Calculated properties

r2SCAN+rVV10 run on AgSr2Te3 (No. 63) finished: reflectance (450 nm) = 20 %, reflectance (550 nm) = 13 %, reflectance (633 nm) = 9 %, reflectance (650 nm) = 8 %
DFT-r2SCAN run on GaPdSc2 (No. 225) finished: reflectance (450 nm) = 36 %, reflectance (550 nm) = 36 %, reflectance (633 nm) = 35 %, reflectance (650 nm) = 35 %
DFT-r2SCAN run on Cu5Mg6Rh (No. 65) finished: reflectance (450 nm) = 70 %, reflectance (550 nm) = 72 %, reflectance (633 nm) = 71 %, reflectance (650 nm) = 71 %
DFT-r2SCAN run on Ir2MgO6 (No. 136) finished: reflectance (450 nm) = 28 %, reflectance (550 nm) = 24 %, reflectance (633 nm) = 29 %, reflectance (650 nm) = 37 %
DFT-r2SCAN run on Ga2Zr (No. 74) finished: reflectance (450 nm) = 54 %, reflectance (550 nm) = 52 %, reflectance (633 nm) = 54 %, reflectance (650 nm) = 53 %
DFT-r2SCAN run on C15 Mg2Pr finished: reflectance (450 nm) = 55 %, reflectance (550 nm) = 52 %, reflectance (633 nm) = 56 %, reflectance (650 nm) = 59 %
DFT-r2SCAN run on Ag2Ba4Ir (No. 12) finished: reflectance (450 nm) = 45 %, reflectance (550 nm) = 43 %, reflectance (633 nm) = 46 %, reflectance (650 nm) = 46 %
DFT-r2SCAN run on MgB (R-3m) finished: reflectance (450 nm) = 64 %, reflectance (550 nm) = 65 %, reflectance (633 nm) = 68 %, reflectance (650 nm) = 69 %
DFT-r2SCAN run on CrMoTa6 (No. 139) finished: reflectance (450 nm) = 51 %, reflectance (550 nm) = 49 %, reflectance (633 nm) = 53 %, reflectance (650 nm) = 54 %
DFT-r2SCAN run on CoSbSe (Pmn21) finished: reflectance (450 nm) = 49 %, reflectance (550 nm) = 49 %, reflectance (633 nm) = 51 %, reflectance (650 nm) = 52 %
DFT-r2SCAN run on ordered TiIn0.5Ga0.5 (No. 123) finished: reflectance (450 nm) = 45 %, reflectance (550 nm) = 48 %, reflectance (633 nm) = 48 %, reflectance (650 nm) = 48 %
DFT-r2SCAN run on Au6CuGa (No. 139) finished: reflectance (450 nm) = 50 %, reflectance (550 nm) = 61 %, reflectance (633 nm) = 84 %, reflectance (650 nm) = 86 %
DFT-r2SCAN run on Hf3Ni2Ge3 (Cmcm) finished: reflectance (450 nm) = 43 %, reflectance (550 nm) = 47 %, reflectance (633 nm) = 49 %, reflectance (650 nm) = 49 %
DFT-r2SCAN run on C3Hf2W2 (No. 12) finished: reflectance (450 nm) = 47 %, reflectance (550 nm) = 46 %, reflectance (633 nm) = 47 %, reflectance (650 nm) = 47 %
r2SCAN+rVV10 run on Hf2Te3 (C2/m) finished: reflectance (450 nm) = 36 %, reflectance (550 nm) = 37 %, reflectance (633 nm) = 39 %, reflectance (650 nm) = 39 %
DFT-r2SCAN run on PSb2Sc6 (No. 189) finished: reflectance (450 nm) = 38 %, reflectance (550 nm) = 40 %, reflectance (633 nm) = 49 %, reflectance (650 nm) = 49 %
DFT-r2SCAN run on CuPd8Zn2 (No. 12) finished: reflectance (450 nm) = 57 %, reflectance (550 nm) = 62 %, reflectance (633 nm) = 65 %, reflectance (650 nm) = 65 %
DFT-r2SCAN run on Hf2NbTe (P4/mmm) finished: reflectance (450 nm) = 42 %, reflectance (550 nm) = 51 %, reflectance (633 nm) = 58 %, reflectance (650 nm) = 58 %
DFT-r2SCAN run on In7Ir2Zr (No. 139) finished: reflectance (450 nm) = 50 %, reflectance (550 nm) = 52 %, reflectance (633 nm) = 50 %, reflectance (650 nm) = 51 %
r2SCAN+rVV10 run on As3AuTe4 (No. 139) finished: reflectance (450 nm) = 88 %, reflectance (550 nm) = 88 %, reflectance (633 nm) = 88 %, reflectance (650 nm) = 87 %
DFT-r2SCAN run on NbAgAu (P4/nmm) finished: reflectance (450 nm) = 59 %, reflectance (550 nm) = 64 %, reflectance (633 nm) = 65 %, reflectance (650 nm) = 64 %
DFT-r2SCAN run on Fe5Nb (No. 216) finished: reflectance (450 nm) = 51 %, reflectance (550 nm) = 62 %, reflectance (633 nm) = 62 %, reflectance (650 nm) = 62 %
DFT-r2SCAN run on AlOs2V2 (No. 139) finished: reflectance (450 nm) = 60 %, reflectance (550 nm) = 58 %, reflectance (633 nm) = 55 %, reflectance (650 nm) = 54 %
DFT-r2SCAN run on Au2InMg8 (No. 12) finished: reflectance (450 nm) = 79 %, reflectance (550 nm) = 81 %, reflectance (633 nm) = 81 %, reflectance (650 nm) = 81 %
r2SCAN+rVV10 run on LaSb3Y2 (No. 71) finished: reflectance (450 nm) = 38 %, reflectance (550 nm) = 38 %, reflectance (633 nm) = 38 %, reflectance (650 nm) = 38 %
DFT-r2SCAN run on Cu2NiZn (No. 12) finished: reflectance (450 nm) = 56 %, reflectance (550 nm) = 61 %, reflectance (633 nm) = 63 %, reflectance (650 nm) = 64 %
r2SCAN+rVV10 run on BaPd2Sr2 (No. 36) finished: reflectance (450 nm) = 41 %, reflectance (550 nm) = 45 %, reflectance (633 nm) = 46 %, reflectance (650 nm) = 48 %
DFT-r2SCAN run on Al3IrPd2Y3 (No. 189) finished: reflectance (450 nm) = 41 %, reflectance (550 nm) = 48 %, reflectance (633 nm) = 50 %, reflectance (650 nm) = 51 %
DFT-r2SCAN run on Fe2NiPt3 (Cmmm) finished: reflectance (450 nm) = 64 %, reflectance (550 nm) = 62 %, reflectance (633 nm) = 62 %, reflectance (650 nm) = 62 %
DFT-r2SCAN run on Nb3Sb2V3 (No. 25) finished: reflectance (450 nm) = 57 %, reflectance (550 nm) = 60 %, reflectance (633 nm) = 61 %, reflectance (650 nm) = 61 %
DFT-r2SCAN run on Co4RuSc (No. 216) finished: reflectance (450 nm) = 59 %, reflectance (550 nm) = 59 %, reflectance (633 nm) = 62 %, reflectance (650 nm) = 62 %
r2SCAN+rVV10 run on BiGaY2 (No. 63) finished: reflectance (450 nm) = 40 %, reflectance (550 nm) = 44 %, reflectance (633 nm) = 45 %, reflectance (650 nm) = 44 %